Calculated properties

ωB97X-D3(BJ) predicts that the reactant complex of the gas-phase protolysis MoO2(acac)2 + HCOOH → MoO2(HCOO)(acac) + Hacac (singlet; Hacac: acetylacetone (enol), acac: acetylacetonate) has a Mo-O distance (bond that the reaction breaks) of 2.00 Å, a Mo-O Mayer bond order (bond that the reaction breaks) of 0.87, a H-O distance (bond that the reaction breaks) of 1.00 Å, a H-O Mayer bond order (bond that the reaction breaks) of 0.89, a Mo-O distance (bond that the reaction forms) of 4.18 Å and a Mo-O Mayer bond order (bond that the reaction forms) of 0.00.